Computed values

When the gas-phase oxidative addition Ru(cymene) + HBr → RuH(cymene)Br (cymene: p-cymene) is calculated with ωB97X-V, the Hirshfeld charge q_Ru in reactant 1 is 0.19 e.